r2SCAN+rVV10 gives rutile TiO2 with 4 Ti replaced by Ta, plus 1 Ti vacancy, per 12 formula units (lowest in energy of the configurations tested, no applied stress, space group Pm) (remark: not checked against measurements; the rutile cell can't hold a distortion that may lower it) an O-projected weight of the valence band edge of 0.98, a Ti character of the CBM of 0.92 and an O character of the CBM of 0.05. r2SCAN+rVV10 predicts that a perovskite cell of 8 BaTiO3 units with co-substitution of 1 Ti by Al and 1 O by F (lowest in energy of the arrangements tried, relaxed to σij = 0, Cm space group) (remark: not checked against measurements) has an O-projected weight of the valence band edge of 0.99, a Ti character of the CBM of 0.93 and an O character of the CBM of 0.06.